{"formula": "trigonal MgZnO2", "sg": "P3m1, No. 156", "case": "(0001) plane strained biaxially by +1%", "xc": "GGA-PBE", "E(ε) − E(0) [meV/atom]": 1.565, "half-trace of the in-plane stress tensor (compression negative) [GPa]": 1.935}
{"formula": "orthorhombic In4Al2P3As3", "sg": "Pmm2, No. 25", "case": "(001) plane strained biaxially by -3%", "xc": "PET-OMat-S (machine-learned potential)", "E(ε) − E(0) [meV/atom]": 13.41, "half-trace of the in-plane stress tensor (compression negative) [GPa]": -2.844}